| compound | measured | theory | remark | hole barrier [eV] |
|---|---|---|---|---|
| Ca3Pt on amorphous SiO2 | - | r2SCAN with HSE06 band edges | a learned potential made the glass; doubtful | 6.33 |
| Ir3Mg on amorphous SiO2 | - | r2SCAN with HSE06 band edges | a learned potential made the glass; doubtful | 5.28 |
| HfOs gate electrode on amorphous ZrO₂ | - | r2SCAN with HSE06 band edges | a learned potential made the glass; doubtful | 4.15 |
| VN(100) contact to 1L PbI₂ | - | r2SCAN+rVV10 with HSE06 band edges | this method failed a lab check: a barrier's change between two contacts, against spectra | 2.90 |
| Mg gate electrode on amorphous HfO₂ | - | r2SCAN with HSE06 band edges | a learned potential made the glass; doubtful | 4.64 |
| 4H-SiC/amorphous Hf₂La₂O₇ interface | - | r2SCAN with hybrid band edges | a learned potential made the glass | 2.03 |
| AuOs on amorphous SiO2 | - | r2SCAN with HSE06 band edges | a learned potential made the glass; doubtful | 4.68 |
| AlTi on amorphous HfSiO4 | - | r2SCAN with HSE06 band edges | a learned potential made the glass; doubtful | 4.81 |
| BaIr on amorphous Al2O3 | - | r2SCAN with HSE06 band edges | a learned potential made the glass; doubtful | 4.81 |
| 4H-SiC/amorphous PTaO₅ interface | - | r2SCAN with hybrid band edges | a learned potential made the glass | 1.80 |
| BaPt gate electrode on amorphous Al₂O₃ | - | r2SCAN with HSE06 band edges | a learned potential made the glass; doubtful | 5.02 |
| 4H-SiC/amorphous BaTiO₃ interface | - | r2SCAN with hybrid band edges | a learned potential made the glass | 2.36 |
| AlMg gate electrode on amorphous ZrO₂ | - | r2SCAN with HSE06 band edges | a learned potential made the glass; doubtful | 4.33 |
| Pt₃Ta gate electrode on amorphous HfO₂ | - | r2SCAN with HSE06 band edges | a learned potential made the glass; doubtful | 3.34 |
| Pt₃Ta gate electrode on amorphous Al₂O₃ | - | r2SCAN with HSE06 band edges | a learned potential made the glass; doubtful | 3.73 |
| AuNb gate electrode on amorphous Al₂O₃ | - | r2SCAN with HSE06 band edges | a learned potential made the glass; doubtful | 3.92 |
| Ba₃Au gate electrode on amorphous Al₂O₃ | - | r2SCAN with HSE06 band edges | a learned potential made the glass; doubtful | 5.13 |
| PtSr on amorphous HfO2 | - | r2SCAN with HSE06 band edges | a learned potential made the glass; doubtful | 4.43 |
| monolayer Bi2Te3 on Sb(0001) | - | r2SCAN+rVV10 with HSE06 band edges | this method failed a lab check: a barrier's change between two contacts, against spectra | 1.28 |
| BaTa gate electrode on amorphous Al₂O₃ | - | r2SCAN with HSE06 band edges | a learned potential made the glass; doubtful | 5.11 |
| CuTi on amorphous HfO2 | - | r2SCAN with HSE06 band edges | a learned potential made the glass; doubtful | 4.17 |
| Be gate electrode on amorphous SiO₂ | - | r2SCAN with HSE06 band edges | a learned potential made the glass; doubtful | 5.46 |
| 1T-TaS₂ contact to 1L PbI₂ | - | r2SCAN+rVV10 with HSE06 band edges | this method failed a lab check: a barrier's change between two contacts, against spectra | 1.54 |
| ZrN(100) contact to 1L BiOCl | - | r2SCAN+rVV10 with HSE06 band edges | this method failed a lab check: a barrier's change between two contacts, against spectra | 4.30 |
| Pt gate electrode on amorphous HfO₂ | Pt on HfO2: Schottky barrier for holes = 2.8 eV (film, 298 K, insulator valence band top to Pt Fermi level, XPS valence band spectra) | r2SCAN with HSE06 band edges | a learned potential made the glass; doubtful | 2.77 |
| W(111) contact to 1L Bi₂Te₃ | - | r2SCAN+rVV10 with HSE06 band edges | the sheet didn't stay whole; this method failed a lab check: a barrier's change between two contacts, against spectra | 1.39 |
| Sr gate electrode on amorphous ZrO₂ | - | r2SCAN with HSE06 band edges | a learned potential made the glass; doubtful | 4.35 |
| monolayer Bi2Se3 on PdBi2 | - | r2SCAN+rVV10 with HSE06 band edges | this method failed a lab check: a barrier's change between two contacts, against spectra | 1.77 |
| BaPt gate electrode on amorphous ZrO₂ | - | r2SCAN with HSE06 band edges | a learned potential made the glass; doubtful | 4.33 |
| 4H-SiC/amorphous BLaO₃ interface | - | r2SCAN with hybrid band edges | a learned potential made the glass | 2.16 |
| GaN/amorphous Hf₂La₂O₇ interface | - | r2SCAN with hybrid band edges | a learned potential made the glass | 0.696 |
| 4H-SiC/amorphous HfMgO₃ interface | - | r2SCAN with hybrid band edges | a learned potential made the glass | 2.39 |